DFT results

In2GaScSb4 (P3m1) by GGA-PBEsol → formation energy -0.13 eV per atom
ScGe2SbS5 (P3m1) by DFT-LDA → m_e* 0.75 m_e
TaNbAl6 (P4/mmm), -1% biaxial strain in the (001) plane by WC → electronic density of states near the Fermi level (within about 0.2 eV) 0.128 states/eV per atom
InSbSeTe2 (R3m), -1.5% uniaxial strain along [1-100] by DFT-LDA → volume 28.2 Å³/atom
SnPtTe4 (P2/m), +2.4% uniaxial strain along [010] by GGA-PBE → electronic density of states near the Fermi level (within about 0.2 eV) 0.369 states/eV per atom, ΔE vs. the undeformed cell 3.814 meV per atom, axial stress under uniaxial loading (tensile positive) 1.627 GPa
Ti3Nb2Cu5 (P3m1), at 10 GPa by r²SCAN → calculated E_gap 0.00 eV
YSc2AlN4 (Cccm) by r²SCAN → density 4.663 g cm⁻³, mean NN distance 2.193 Å, lattice constant a 6.449 Å, b 8.970 Å, lattice parameter c 6.447 Å
InGaAlAs3 (Cm) by PBE+D3 → volume 25.4 Å³/atom